Computed values

According to r²SCAN, Ti on Ga's site at the As core of the 30° Shockley partial in GaAs (space group F-43m) (Burgers vector 1/6⟨112⟩, line along ⟨110⟩, glide plane (111), core structure: glide set, with its core atoms paired along the line, one defect per 16.0 Å of line) (remark: not checked against measurements; includes the potential of a charged line, which depends on the cell) has a Fermi level above the bulk VBM at which the defect at the core changes between charge states 0 and -1 of 0.13 eV.